We ran DFT (r2SCAN) on polar orthorhombic (Pca21) Hf0.5Zr0.5O2 with Ti on 6.25% of the cation sites ((001) film at +1% biaxial strain, one quasi-random Hf15Zr15Ti2O64 cell, single domain, axis 1 the long one and 3 along the polarization as counted from fluorite) (remark: not checked against measurements) and found that its elastic constant C11 is 241 GPa, its elastic constant C22 is 373 GPa, its elastic constant C33 is 368 GPa, its elastic constant C23 is 112 GPa, its elastic constant C13 is 60 GPa and its elastic constant C12 is 77 GPa. When wurtzite ZnO with 4.17% of the anions replaced by Se (unstrained single-domain Zn₄₈O₄₆Se₂ supercell) is calculated with DFT (LDA) (remark: not checked against measurements), the elastic constant C11 is 212 GPa, the elastic constant C12 is 131 GPa, the elastic constant C13 is 117 GPa, the elastic constant C33 is 234 GPa and the elastic constant C44 is 37 GPa. We ran r2SCAN+rVV10 on the polar Pca2₁ phase of ZrO₂ with 6.25 cat.% In and compensating vacancies on 1.56% of O sites ((001) film, 0% biaxial strain, Zr₃₀In₂O₆₃ SQS cell, single domain, axis 1 = long axis, axis 3 ∥ P (fluorite reference)) (remark: not checked against measurements) and found that its elastic constant C11 is 360 GPa, its elastic constant C22 is 379 GPa, its elastic constant C33 is 378 GPa, its elastic constant C23 is 129 GPa, its elastic constant C13 is 113 GPa and its elastic constant C12 is 145 GPa. When wurtzite-type GaN with scandium substituted on 33.3% of the cation sites ((0001) film, biaxial strain ε = +3%, one Ga₃₂Sc₁₆N₄₈ quasirandom cell, no domain walls) is calculated with DFT (LDA) (remark: not checked against measurements), the elastic constant C11 is 265 GPa, the elastic constant C12 is 127 GPa, the elastic constant C13 is 118 GPa, the elastic constant C33 is 168 GPa and the elastic constant C44 is 91 GPa. When the polar Pca2₁ phase of Hf₀.₅Zr₀.₅O₂ with 6.25 cat.% Ga and compensating vacancies on 1.56% of O sites ((111) film, +2% biaxial strain, Hf₁₅Zr₁₅Ga₂O₆₃ SQS cell, single domain, axis 1 = long axis, axis 3 ∥ P (fluorite reference)) is calculated with DFT (r2SCAN) (remark: not checked against measurements), the elastic constant C11 is 154 GPa, the elastic constant C22 is 269 GPa, the elastic constant C33 is 347 GPa, the elastic constant C23 is 70 GPa, the elastic constant C13 is 16 GPa and the elastic constant C12 is -5 GPa. When Y,Si-codoped polar orthorhombic (Pca2_1) ZrO₂ with Y on 6.25% and Si on 3.12% of the cation sites and compensating vacancies on 1.56% of the O sites (stress-free, one Zr₂₉Y₂SiO₆₃ SQS, monodomain, 1 = long axis, 3 = polarization direction with fluorite as the nonpolar reference) is calculated with hybrid DFT (HSE06) (remark: not checked against measurements), the elastic constant C11 is 310 GPa, the elastic constant C22 is 371 GPa, the elastic constant C33 is 379 GPa, the elastic constant C23 is 124 GPa, the elastic constant C13 is 100 GPa and the elastic constant C12 is 120 GPa. When wurtzite GaN alloyed with Ca and Ti at 8.33% and 8.33% of the cation sites, respectively ((0001) film, biaxial strain ε = -2%, one Ga₄₀Ca₄Ti₄N₄₈ quasirandom cell, no domain walls) is calculated with DFT (LDA) (remark: not checked against measurements), the elastic constant C11 is 329 GPa, the elastic constant C12 is 160 GPa, the elastic constant C13 is 121 GPa, the elastic constant C33 is 347 GPa and the elastic constant C44 is 72 GPa. We ran r2SCAN+rVV10 on wurtzite-type AlN with scandium substituted on 8.33% of the cation sites ((0001) film, biaxial strain ε = +3%, one Al₄₄Sc₄N₄₈ quasirandom cell, no domain walls) (remark: not checked against measurements) and found that its elastic constant C11 is 331 GPa, its elastic constant C12 is 108 GPa, its elastic constant C13 is 113 GPa, its elastic constant C33 is 245 GPa and its elastic constant C44 is 129 GPa. When wurtzite Al₀.₆₇Sc₀.₃₃N alloyed with Ca and Si at 2.08% and 2.08% of the cation sites, respectively (stress-free, Al₃₀Sc₁₆SiCaN₄₈ SQS supercell, one configuration, monodomain) is calculated with DFT (r2SCAN) (remark: not checked against measurements), the elastic constant C11 is 303 GPa, the elastic constant C12 is 143 GPa, the elastic constant C13 is 130 GPa, the elastic constant C33 is 210 GPa and the elastic constant C44 is 99 GPa. We ran r2SCAN+rVV10 on wurtzite GaN alloyed with Li and Hf at 12.5% and 25% of the cation sites, respectively (stress-free, Ga₃₀Hf₁₂Li₆N₄₈ SQS supercell, one configuration, monodomain) (remark: not checked against measurements) and found that its elastic constant C11 is 259 GPa, its elastic constant C12 is 123 GPa, its elastic constant C13 is 109 GPa, its elastic constant C33 is 165 GPa and its elastic constant C44 is 77 GPa. We ran DFT (LDA) on wurtzite-type AlN with scandium substituted on 41.7% of the cation sites ((0001) film, biaxial strain ε = +1%, one Al₂₈Sc₂₀N₄₈ quasirandom cell, no domain walls) (remark: not checked against measurements) and found that its elastic constant C11 is 297 GPa, its elastic constant C12 is 170 GPa, its elastic constant C13 is 148 GPa, its elastic constant C33 is 115 GPa and its elastic constant C44 is 119 GPa. When Y,Ge-codoped polar orthorhombic (Pca2_1) ZrO₂ with Y on 6.25% and Ge on 3.12% of the cation sites and compensating vacancies on 1.56% of the O sites (stress-free, one Zr₂₉Y₂GeO₆₃ SQS, monodomain, 1 = long axis, 3 = polarization direction with fluorite as the nonpolar reference) is calculated with DFT (PBEsol) (remark: not checked against measurements), the elastic constant C11 is 311 GPa, the elastic constant C22 is 364 GPa, the elastic constant C33 is 362 GPa, the elastic constant C23 is 124 GPa, the elastic constant C13 is 103 GPa and the elastic constant C12 is 131 GPa. We ran DFT (r2SCAN) on wurtzite-type AlN with boron substituted on 8.33% of the cation sites ((0001) film, biaxial strain ε = +3%, one Al₄₄B₄N₄₈ quasirandom cell, no domain walls) (remark: not checked against measurements) and found that its elastic constant C11 is 358 GPa, its elastic constant C12 is 98 GPa, its elastic constant C13 is 108 GPa, its elastic constant C33 is 308 GPa and its elastic constant C44 is 135 GPa. We ran r2SCAN+rVV10 on wurtzite-type AlN with gadolinium substituted on 8.33% of the cation sites ((0001) film, biaxial strain ε = -1%, one Al₄₄Gd₄N₄₈ quasirandom cell, no domain walls) (remark: not checked against measurements) and found that its elastic constant C11 is 369 GPa, its elastic constant C12 is 152 GPa, its elastic constant C13 is 118 GPa, its elastic constant C33 is 357 GPa and its elastic constant C44 is 102 GPa. We ran DFT (r2SCAN) on wurtzite AlN with Si on 6.25% of the cation sites and compensating vacancies on 2.08% of the cation sites ((0001) film at -1% biaxial strain, one quasi-random Al44Si3N48 cell, single domain) (remark: not checked against measurements) and found that its elastic constant C11 is 415 GPa, its elastic constant C12 is 148 GPa, its elastic constant C13 is 103 GPa, its elastic constant C33 is 402 GPa and its elastic constant C44 is 116 GPa. We ran DFT (LDA) on the polar Pca2₁ phase of Hf₀.₅Zr₀.₅O₂ with 3.12 cat.% Sr and compensating vacancies on 1.56% of O sites ((001) film, 0% biaxial strain, Zr₁₆Hf₁₅SrO₆₃ SQS cell, single domain, axis 1 = long axis, axis 3 ∥ P (fluorite reference)) (remark: not checked against measurements) and found that its elastic constant C11 is 395 GPa, its elastic constant C22 is 380 GPa, its elastic constant C33 is 372 GPa, its elastic constant C23 is 129 GPa, its elastic constant C13 is 130 GPa and its elastic constant C12 is 161 GPa. We ran DFT (PBEsol) on wurtzite-type GaN with yttrium substituted on 8.33% of the cation sites (stress-free, Ga₄₄Y₄N₄₈ SQS supercell, one configuration, monodomain) (remark: not checked against measurements) and found that its elastic constant C11 is 305 GPa, its elastic constant C12 is 129 GPa, its elastic constant C13 is 104 GPa, its elastic constant C33 is 313 GPa and its elastic constant C44 is 81 GPa. We ran r2SCAN+rVV10 on Ti-doped polar orthorhombic HfO₂ (Pca2₁) with Ti on 6.25% of cation sites ((001) film, -3% biaxial strain, Hf₃₀Ti₂O₆₄ SQS cell, single domain, axis 1 = long axis, axis 3 ∥ P (fluorite reference)) (remark: not checked against measurements) and found that its elastic constant C11 is 510 GPa, its elastic constant C22 is 423 GPa, its elastic constant C33 is 450 GPa, its elastic constant C23 is 169 GPa, its elastic constant C13 is 156 GPa and its elastic constant C12 is 229 GPa. When wurtzite-type AlN with yttrium substituted on 33.3% of the cation sites ((0001) film, biaxial strain ε = -1%, one Al₃₂Y₁₆N₄₈ quasirandom cell, no domain walls) is calculated with DFT (PBEsol) (remark: not checked against measurements), the elastic constant C11 is 248 GPa, the elastic constant C12 is 135 GPa, the elastic constant C13 is 124 GPa, the elastic constant C33 is 221 GPa and the elastic constant C44 is 65 GPa. We ran hybrid DFT (HSE06) on polar orthorhombic (Pca21) Hf₀.₅Zr₀.₅O₂ with La on 6.25% of the cation sites and F on 3.12% of the anion sites (stress-free, one Hf₁₅Zr₁₅La₂O₆₂F₂ SQS, monodomain, 1 = long axis, 3 = polarization direction with fluorite as the nonpolar reference) (remark: not checked against measurements) and found that its elastic constant C11 is 314 GPa, its elastic constant C22 is 387 GPa, its elastic constant C33 is 385 GPa, its elastic constant C23 is 132 GPa, its elastic constant C13 is 95 GPa and its elastic constant C12 is 127 GPa. We ran DFT (PBEsol) on polar orthorhombic (Pca21) HfO2 with Sr on 3.12% of the cation sites and compensating vacancies on 1.56% of the O sites ((001) film at -3% biaxial strain, one quasi-random Hf31SrO63 cell, single domain, axis 1 the long one and 3 along the polarization as counted from fluorite) (remark: not checked against measurements) and found that its elastic constant C11 is 455 GPa, its elastic constant C22 is 372 GPa, its elastic constant C33 is 412 GPa, its elastic constant C23 is 151 GPa, its elastic constant C13 is 149 GPa and its elastic constant C12 is 208 GPa. We ran DFT (LDA) on polar orthorhombic (Pca21) ZrO2 with Y on 6.25% of the cation sites and compensating vacancies on 1.56% of the O sites, with the dopants filling adjacent cation planes in turn, normal to the polar phase's c axis (stress-free, Zr30Y2O63 cell, single domain, axis 1 the long one and 3 along the polarization as counted from fluorite) (remark: not checked against measurements) and found that its elastic constant C11 is 366 GPa, its elastic constant C22 is 410 GPa, its elastic constant C33 is 406 GPa, its elastic constant C23 is 147 GPa, its elastic constant C13 is 128 GPa and its elastic constant C12 is 163 GPa. When the polar Pca2₁ phase of ZrO₂ with 6.25 cat.% La and compensating vacancies on 1.56% of O sites ((001) film, -2% biaxial strain, Zr₃₀La₂O₆₃ SQS cell, single domain, axis 1 = long axis, axis 3 ∥ P (fluorite reference)) is calculated with DFT (r2SCAN) (remark: not checked against measurements), the elastic constant C11 is 388 GPa, the elastic constant C22 is 352 GPa, the elastic constant C33 is 384 GPa, the elastic constant C23 is 139 GPa, the elastic constant C13 is 127 GPa and the elastic constant C12 is 166 GPa. When polar orthorhombic (Pca21) ZrO2 with Ga on 6.25% of the cation sites and compensating vacancies on 1.56% of the O sites ((111) film at +3% biaxial strain, one quasi-random Zr30Ga2O63 cell, single domain, axis 1 the long one and 3 along the polarization as counted from fluorite) is calculated with r2SCAN+rVV10 (remark: not checked against measurements; the polar phase is strongly distorted), the elastic constant C11 is 265 GPa, the elastic constant C22 is 343 GPa, the elastic constant C33 is 360 GPa, the elastic constant C23 is 114 GPa, the elastic constant C13 is 76 GPa and the elastic constant C12 is 91 GPa. We ran DFT (r2SCAN) on the polar Pca2₁ phase of HfO₂ with 12.5 cat.% Y and compensating vacancies on 3.12% of O sites ((111) film, +2% biaxial strain, Hf₂₈Y₄O₆₂ SQS cell, single domain, axis 1 = long axis, axis 3 ∥ P (fluorite reference)) (remark: not checked against measurements) and found that its elastic constant C11 is 176 GPa, its elastic constant C22 is 338 GPa, its elastic constant C33 is 352 GPa, its elastic constant C23 is 94 GPa, its elastic constant C13 is 34 GPa and its elastic constant C12 is 54 GPa. We ran hybrid DFT (HSE06) on polar orthorhombic (Pca21) HfO2 with Y on 12.5% of the cation sites and F on 6.25% of the anion sites (stress-free, one quasi-random Hf28Y4O60F4 cell, single domain, axis 1 the long one and 3 along the polarization as counted from fluorite) (remark: not checked against measurements) and found that its elastic constant C11 is 368 GPa, its elastic constant C22 is 391 GPa, its elastic constant C33 is 390 GPa, its elastic constant C23 is 131 GPa, its elastic constant C13 is 110 GPa and its elastic constant C12 is 141 GPa. We ran DFT (r2SCAN) on Y,Ti-codoped polar orthorhombic (Pca2_1) Hf₀.₅Zr₀.₅O₂ with Y on 6.25% and Ti on 3.12% of the cation sites and compensating vacancies on 1.56% of the O sites (stress-free, one Zr₁₅Hf₁₄Y₂TiO₆₃ SQS, monodomain, 1 = long axis, 3 = polarization direction with fluorite as the nonpolar reference) (remark: not checked against measurements) and found that its elastic constant C11 is 336 GPa, its elastic constant C22 is 383 GPa, its elastic constant C33 is 386 GPa, its elastic constant C23 is 127 GPa, its elastic constant C13 is 103 GPa and its elastic constant C12 is 131 GPa. We ran r2SCAN+rVV10 on wurtzite GaN alloyed with Zn and Zr at 16.7% and 16.7% of the cation sites, respectively (stress-free, Ga₃₂Zn₈Zr₈N₄₈ SQS supercell, one configuration, monodomain) (remark: not checked against measurements) and found that its elastic constant C11 is 292 GPa, its elastic constant C12 is 138 GPa, its elastic constant C13 is 116 GPa, its elastic constant C33 is 269 GPa and its elastic constant C44 is 76 GPa. When wurtzite AlN alloyed with Ca and Ti at 12.5% and 12.5% of the cation sites, respectively (stress-free, Al₃₆Ca₆Ti₆N₄₈ SQS supercell, one configuration, monodomain) is calculated with r2SCAN+rVV10 (remark: not checked against measurements), the elastic constant C11 is 310 GPa, the elastic constant C12 is 141 GPa, the elastic constant C13 is 116 GPa, the elastic constant C33 is 266 GPa and the elastic constant C44 is 95 GPa. When wurtzite-type Al₀.₇₅Sc₀.₂₅N with gadolinium substituted on 4.17% of the cation sites (stress-free, Al₃₄Sc₁₂Gd₂N₄₈ SQS supercell, one configuration, monodomain) is calculated with DFT (PBEsol) (remark: not checked against measurements), the elastic constant C11 is 294 GPa, the elastic constant C12 is 143 GPa, the elastic constant C13 is 126 GPa, the elastic constant C33 is 220 GPa and the elastic constant C44 is 92 GPa. When the polar Pca2₁ phase of ZrO₂ with 18.8 cat.% Al and compensating vacancies on 4.69% of O sites (stress-free, one Zr₂₆Al₆O₆₁ SQS, monodomain, 1 = long axis, 3 = polarization direction with fluorite as the nonpolar reference) is calculated with DFT (PBEsol) (remark: not checked against measurements; the polar phase is strongly distorted), the elastic constant C11 is 265 GPa, the elastic constant C22 is 327 GPa, the elastic constant C33 is 336 GPa, the elastic constant C23 is 122 GPa, the elastic constant C13 is 86 GPa and the elastic constant C12 is 121 GPa. When wurtzite-type AlN with scandium substituted on 27.1% of the cation sites ((0001) film, biaxial strain ε = 0%, one Al₃₅Sc₁₃N₄₈ quasirandom cell, no domain walls) is calculated with r2SCAN+rVV10 (remark: not checked against measurements), the elastic constant C11 is 327 GPa, the elastic constant C12 is 148 GPa, the elastic constant C13 is 131 GPa, the elastic constant C33 is 242 GPa and the elastic constant C44 is 104 GPa.